DFT results

[r²SCAN] MgZn13 (Fm-3c, cubic): ε2^inter(0.5 eV) = 55, ε2^inter(0.75 eV) = 48, ε2^inter(1 eV) = 56, ε2^inter(1.25 eV) = 74, ε2^inter(1.5 eV) = 98, ε2^inter(2 eV) = 53
[r²SCAN] YMo2Si2C (P4/mmm, tetragonal): intensity reflection coefficient at 450 nm = 43 %, intensity reflection coefficient at 550 nm = 55 %, intensity reflection coefficient at 633 nm = 56 %, intensity reflection coefficient at 650 nm = 56 %